DFT results

crystal; system; theory; result
gaseous MoH4⁻; quartet, anion of: molybdenum tetrahydride; ωB97X-D3(BJ); "shortest Mo-H distance (center to ligand) 1.773 Å; longest Mo-H distance (center to ligand) 1.784 Å; smallest H-Mo-H angle 85 degrees; largest H-Mo-H angle 125 degrees"
gaseous MoH5⁻; triplet, anion of: molybdenum pentahydride; ωB97X-D3(BJ); "shortest Mo-H distance (center to ligand) 1.700 Å; longest Mo-H distance (center to ligand) 1.883 Å; smallest H-Mo-H angle 69 degrees; largest H-Mo-H angle 158 degrees"
gaseous MoH2F⁺; quintet, rearranged, cation of: fluorodihydridomolybdenum; ωB97X-D3(BJ); "shortest Mo-H distance 2.128 Å; Mo-F distance 1.841 Å"